V_O near the interface of m-HfO2 (001) over amorphous SiO2, located in the monoclinic-phase HfO2, 0.2 Å off interface #1 / HSE06 (remark: one site in one model; shallow levels aren't counted; the defect moves or rebonds away from this site) / stable charge state with the Fermi level at the VBM of monoclinic HfO2: 2 e / q_stable (E_F at CBM of m-HfO2): -2 e